Simulation summary

gaseous Mo(dmae) (name: (2-dimethylaminoethoxo)molybdenum) was studied in ωB97M-V//ωB97X-D3(BJ) (remark: the quartet is spin-contaminated, so the true gap may differ much), where its electronic energy difference E(quartet) − E(sextet) equals 0.37 eV. an extra Mg atom in porous organosilicate glass (SiCOH) with two methyl groups to three Si (charge +1, Fermi level at mid-gap, mean over cells' lowest sites) was studied in PBEsol on r2SCAN geometries (remark: not checked against measurements; the glass is a bond-switching model), where its dissolution energy relative to bulk Mg equals 0.98 eV and its dissolution energy with respect to a free Mg atom equals -0.74 eV. an unsupported (011) nanosheet comprising 8 cationic layers of orthorhombic Pca21-Hf0.5Zr0.5O2 (polar axis c, Hf and Zr in alternate planes, with 1 × (O replaced by N on the positive face and H⁺ added on the negative face) per 37 Å² cell) was studied in one-shot HSE06 on r2SCAN+rVV10 orbitals and geometries (remark: not checked against measurements), where its surface energy σ (mean of both faces, relative to the crystal and free NH3 and H2O at 0 K) equals 1.7 J/m2, its energy with respect to the bulk monoclinic (P21/c) phase and isolated NH3 and H2O molecules at 0 K equals 574.5 meV per cation and its E(parent bulk) − E(monoclinic P21/c bulk) equals 66.1 meV per cation. An O atom (in C5H7O2; bonded to C, and to Zn of the surface; one of 2 alike) of reacted acetylacetone (enol) (split into C5H7O2 (on Zn) and H (on O)) on hydroxylated wurtzite ZnO(0001) (5.6 bridging OH/nm²) (surface coverage 0.92 nm⁻²) was studied in HSE06 ΔSCF on r2SCAN+rVV10 geometries (remark: not checked against measurements; the slab has an unscreened polarization field; other products may be lower), where its O 1s XPS chemical shift from O bound to C in gas-phase acetylacetone (Hacac) equals -2.27 eV. the second transition state in the aqueous cleavage of the Si-O bond of Si(OH)2-O in the ring Si(OH)2O(SiH2O)4 (a cluster model of SiO2) by H3PO4 (3 further explicit waters, etchant at 1 mol/L, associative path; at this point: H transfer) was studied in B3LYP-D4/C-PCM, where its internuclear distance of the scissile Si–O bond to the leaving group equals 1.848 Å and its abs(ν_imag) equals 560 cm-1. Within r2SCAN on r2SCAN+rVV10 geometries, a C atom (bonded to O and Co, and to O of the surface) of intact adsorbed CoCp(CO)2 on bare non-crystalline InGaZnO4 (surface coverage 0.86 nm⁻²) (remark: one small patch, and a learned potential made the glass; a bond of the surface opens) is found to have a net Bader charge of the carbon atom in the ground state of 1.35 e. the dissociation of CH3CH2CH2CH3* into CH3CH2CH2CH2* and H* on Si-terminated hexagonal MoSi2(10-11) was studied in optB88-vdW//rev-vdW-DF2 (remark: not checked against measurements), where its surface reaction energy ΔE, each adsorbate in its own cell equals -0.23 eV. Within transition-state theory on rev-vdW-DF2//r2SCAN+rVV10 (no better than guessing on published processes), the initial uptake of tricarbonyl(cycloheptatriene)molybdenum after the inhibitor (dimethylamino)trimethylsilane (100 Pa; a layer with a one-molecule gap in each cell wherever it stays) on bare W(110) versus amorphous Si3N4 with 4.3 NH2 and 4.3 NH per nm² (precursor at 10 Pa) (remark: this method missed its lab check on sticking probabilities; first steps on ideal surfaces, not a film's selectivity; one patch of a glass that a learned potential made; the slab has a lower form; this approach missed its lab check on selectivity; uptake on W(110) may be too high) is found to have a log10 of the ratio of the uptake rate on W(110) to that on Si3N4 at 150 °C of 15.4, a log10 of the ratio of the uptake rate on W(110) to that on Si3N4 at 250 °C of 13.5 and a log10 of the ratio of the uptake rate on W(110) to that on Si3N4 at 350 °C of 12.2. The reaction Mo(CO)6 → Mo(CO)5* + CO* at a full inhibitor layer of butylphosphonic acid (bound by BuPO3H2 → PC4H10O3* + ½ H2; 5.4 per nm²) on bare W(110) surface (surface cell area 1.48 nm²) was studied in optB88-vdW//r2SCAN+rVV10 (remark: not checked against measurements; a structure isn't fully relaxed; an inhibitor lifts off the surface, over an unknown barrier; from a constrained structure, not a true saddle; includes a rearrangement of the surface; the inhibitors move aside, over an unknown barrier), where its saddle-point energy relative to the isolated reactants equals 4.85 eV, its barrier height measured from the adsorbed state equals 5.54 eV and its ΔE_TS, inhibited minus uninhibited surface, each at its best site equals 9.35 eV. Within PBE0-D3(BJ)//ωB97X-D3(BJ), the formation of the CH2I⁺/Cl⁻ ion pair in electron collisions with free CH2ClI molecules (remark: not checked against measurements) is found to have a 0 K thermochemical threshold energy of 8.27 eV. An ordered monolayer of the carboxylic acid C11H5F17O2 (R-COOH → RCOO* + H*, R = 1H,1H,2H,2H-perfluorodecyl, H* on a surface anion) on unmodified WO3(001) in the monoclinic phase (molecular coverage 3.69 nm⁻², 2 per periodic cell) was studied in rev-vdW-DF2 (remark: this kind of calculation missed its lab check; protons moved, so the layer isn't quite the equation's product), where its d_SAM (top uncoated-surface atom to top adsorbate atom, excl. H) equals 13.2 Å. the aqueous cleavage of the Hf-O bond of HfF3-OSi(OH)3 (a cluster model of a silicate of Hf) by HF (3 further explicit waters, etchant at 1 mol/L, a path on which the metal first binds the new group) was studied in ωB97M-V/SMD//B3LYP-D4 (remark: this method missed its lab check; the metal has fewer neighbors than in many solids, so may react far more easily than its film; the metal may hold too few waters; ωB97M-V's barriers on metals are below measured ones; forms with a further bridge, which can be much lower, were left out), where its ΔG‡ component at 25 °C from the electronic energy in vacuum equals 94.7 kJ/mol, its implicit solvation term in ΔG‡ (25 °C) equals -60.5 kJ/mol, its ΔZPE term of the free-energy barrier ΔG‡ at 25 °C equals 2.7 kJ/mol, its thermal enthalpy correction to ΔG‡ (excluding ZPE) at 25 °C equals 0.0 kJ/mol and its entropic barrier −TΔS‡ at 25 °C equals -0.7 kJ/mol. Within TASK on r2SCAN geometries, Sb-doped Si3Ge (P-4m2, 3.12% of Ge sites substituted, 3.8×10²⁰ cm⁻³) (periodically doped ordered alloy, neutral impurities, r2SCAN cell parameters from before doping, excluding SOC) (remark: not checked against measurements) is found to have a Fermi-surface band velocity as a fraction of the undoped band's, corrected for folding by the dopant superlattice of 1.01, a spectral weight of the unfolded band at the Fermi surface of 96 %, a fraction of the band's weight on antimony at the Fermi surface of 4.2 % and a projection of the pristine host band onto the atom the dopant replaces, at the Fermi surface of 1.3 %. the gas-phase reaction SiMe3(NHSiMe3) + HF → SiMe3F + SiMe3(NH2) was studied in r2SCAN-D4//PBE0-D3(BJ) (remark: not checked against measurements; the barrier from the reactants' complex may be much higher), where its one-step activation enthalpy at 298 K relative to the separated reactants equals 33.4 kJ/mol. Within r2SCAN+rVV10, ClF3 at the mono-H-terminated Si(111) surface, one H per topmost Si (molecularly adsorbed at 0.87 per nm²) (remark: at best metastable, as a reacted form is lower in r2SCAN+rVV10) is found to have a shortest adsorbate–surface Cl–H distance of 1.96 Å and a largest Cl-F bond length change upon adsorption of 0.051 Å. Within optB88-vdW//rev-vdW-DF2, SiF adsorbed on Mo(110) precovered with 10.7 O per nm² (1.12 nm² cell) (remark: the same calculation in rev-vdW-DF2 missed its lab check on clean surfaces; the layer has a lower arrangement that the search missed) is found to have an E_form (ref. HF(g), SiH4(g), H2(g)) of -1.95 eV and a ΔΔE_ads vs. clean surface (positive = weaker binding) of 0.66 eV. Within r2SCAN-D4//ωB97X-D3(BJ), the product complex of the gas-phase protolysis Ir(MeCp)(chd) + HI → Ir(chd)I + MeCpH (singlet; MeCpH: 1-methylcyclopentadiene, chd: 1,3-cyclohexadiene) (remark: not checked against measurements) is found to have a ΔH_298 with respect to the isolated reactants of -61.4 kJ/mol. Within CCSD(T)//ωB97X-D3(BJ), the gas-phase reaction e + NiCl2(NH3) → NH3⁺ + NiCl2 + 2e (remark: not checked against measurements) is found to have a 0 K thermochemical threshold energy of 11.37 eV. An O atom (of a hydroxyl; neighbours Ga at 1.90 Å (which has 3 O), Ga at 2.02 Å (5 O); H at 0.976 Å; 0.98 Å from the defect) at an O vacancy holding two H (charge +2; as one H on metal and a hydroxyl; the missing O was bonded to 2 Ga and 2 Zn; nearest metals Ga at 1.8 Å, Zn at 2.6 Å, Zn at 2.9 Å, Ga at 3.0 Å and Zn at 3.1 Å) in amorphous gallium zinc oxide with an atomic Ga:Zn ratio of 1:1 was studied in r2SCAN meta-GGA (remark: not checked against measurements; a learned potential made the glass; without the cell's charged background, about 0.2 eV higher per unit of positive charge; with the core hole its sign may differ), where its initial-state oxygen 1s core-electron binding energy minus its mean value in the film without defects equals 0.65 eV and its change in the atom's initial-state O 1s binding energy on introducing the defect equals 0.86 eV. Within PW6B95-D3(BJ)//ωB97X-D3(BJ), the homogeneous gas-phase silylation step MoO2Cl2 + SiH4 → MoO2(SiH3)Cl + HCl (remark: not checked against measurements; a species has a lower, rearranged form) is found to have an enthalpy change from reactants to products at 298 K of 109.7 kJ/mol. C15 Al2Sc in Fd-3m (averaged over orientations, single crystal with fully diffuse surfaces) was studied in PBEsol + a Boltzmann size-effect model (remark: not checked against measurements; its bulk resistivity comes from a calculation that missed its lab check), where its square-wire resistivity at 295 K and 5 nm linewidth equals 46.2 uOhm cm, its square-wire resistivity at 295 K and 10 nm linewidth equals 32.0 uOhm cm, its square-wire resistivity at 295 K and 20 nm linewidth equals 24.9 uOhm cm and its square-wire resistivity at 295 K and 50 nm linewidth equals 20.9 uOhm cm. interstitial O in amorphous Ga-Zn-O with an Ga/Zn atomic ratio of 5/1 (at a site where it rests at charge 0 as a peroxide ion, with O bonded to Ga at 1.90 Å, and O bonded to Ga at 1.92 Å, Ga at 2.01 Å, Fermi level at the conduction band minimum, against ½O2) was studied in r2SCAN meta-GGA (remark: a learned potential made the glass; not checked against measurements, and a related check on crystals missed; one site in one model), where its formation energy at charge 0 equals 1.08 eV and its formation energy at charge -2 equals -1.76 eV. A Zn atom (bonded to 4 O; 3.36 Å from the defect) at an O vacancy holding two H (charge +2; as one H on metal and a hydroxyl; the missing O was bonded to 3 In; nearest metals In at 2.1 Å, In at 2.1 Å, In at 2.3 Å, In at 3.4 Å and In at 3.6 Å) in amorphous indium zinc oxide with an atomic In:Zn ratio of 5:1 was studied in HSE06 on r2SCAN geometries (remark: such values missed their lab check; a learned potential made the glass; includes a lasting rearrangement of the glass), where its ⁶⁷Zn quadrupole coupling C_Q (eQV_zz/h) equals 13.1 MHz. Within r2SCAN on r2SCAN+rVV10 geometries, one N2 molecule in amorphous Si2N2O (remark: not checked against measurements; a learned potential made the glass; for the intact gas, which may also react with the glass) is found to have an insertion energy at the most favorable site (from the gas phase, negative when bound, median across 5 cells) of 0.59 eV. Within r2SCAN+rVV10//rev-vdW-DF2, TiI4/C54-TiSi2(131) (Si/Ti-terminated, axis convention a < b < c) (remark: the same calculation in rev-vdW-DF2 missed its lab check; some starts fell apart, so it may be short-lived) is found to have an energy of adsorption (negative = exothermic) of -4.24 eV and a formation energy w.r.t. Ti(s) + HI(g) + H2(g) of -9.01 eV. Within PBE0-D3(BJ), the gas-phase reaction MoO(OH)4 → MoO(OH)3 + OH (remark: not checked against measurements) is found to have a bond dissociation enthalpy (BDE) at 298 K of 290.1 kJ/mol and a reaction entropy at 298 K and 1 bar of 166 J/(mol K). the gas-phase dissociative electron attachment e⁻ + CuH(hfac) → Cu(hfac) + H⁻ (hfac: hexafluoroacetylacetonato) was studied in B2GP-PLYP-D3(BJ)//ωB97X-D3(BJ) (remark: not checked against measurements), where its 0 K thermochemical threshold energy equals 0.53 eV. Within r2SCAN-D4//ωB97X-D3(BJ), the gas-phase ion-pair formation e⁻ + ZnH(OMe) → Zn(OMe)⁺ + H⁻ + e⁻ (remark: not checked against measurements) is found to have a 0 K thermochemical threshold energy of 11.18 eV. an O vacancy in a sandwich of monoclinic HfO2(010) between TiN(001) electrodes (site in the monoclinic-phase HfO2 film with 4 Hf bonds, 4.4 Å from the electrode's outermost plane at interface 1, 9.4×10¹³ cm⁻²) was studied in r2SCAN meta-GGA (remark: one site in one model; another form of the defect shifts it differently; only its sign was checked against measurements), where its electron Schottky barrier shift (positive if the effective work function rises) equals 0.11 eV. The reaction O-Zr(C5H5)(NMe2)2* + H2O → O-Zr(C5H5)(NMe2)(OH)* + HNMe2 (co-reactant's ligand exchange; following O-H* + ZrCp(NMe2)3 → O-Zr(C5H5)(NMe2)2* + HNMe2; the grafted Zr is bonded to two O of the surface) on hydroxylated (-111) surface of monoclinic ZrO2, bearing 4.5 bridging OH groups per square nanometre (1.33 nm² supercell) was studied in transition-state theory on rev-vdW-DF2//r2SCAN+rVV10 (remark: r2SCAN+rVV10 missed its lab check on barriers; a higher saddle may lie on the way; the barrier may be largely the molecule's release from another site), where its log10 k_ads→TS (k in s⁻¹) at 400 °C equals 1.0. Pca2₁ ZrO2 with 6.25% Y on cation sites and 3.12% F on anion sites (no applied stress, Zr30Y2O62F2 quasirandom supercell (one configuration), homogeneous reversal via polar-spacer layer interchange) was studied in r2SCAN+rVV10 (remark: not checked against measurements), where its ΔE_sw (switching barrier) equals 57.0 meV per formula unit, its energy offset of the reversed-polarization state from the starting state, without dopant migration equals 34.8 meV per formula unit and its ½ΔP on switching, c-axis component equals 50.6 μC/cm2. Within B2GP-PLYP-D3(BJ)//ωB97X-D3(BJ), the gas-phase dissociative ionization e⁻ + ZrCp(NMe2) → Zr(NMe2) + Cp⁺ + 2 e⁻ (remark: not checked against measurements; a ground state's spin is unsure) is found to have a 0 K thermochemical threshold energy of 12.75 eV.